{"compound": "clean Ta(110)", "system": "ordered monolayer of the thiol C11H25NS (R-SH → RS* + ½ H2, R = 11-aminoundecyl), grafting density 3.72 molecules/nm², 2 per simulation cell", "method": "optB88-vdW on rev-vdW-DF2 geometries", "remark": "not checked against measurements; noisy by about 0.05 eV", "substrate work function before coating [eV]": 4.99}